DFT results

Sn2GePb5 [Cmm2], +3% biaxial strain in the (001) plane
functional: MS-PBEl
average DOS within approximately ±0.2 eV of the Fermi level: 0.234 states/eV per atom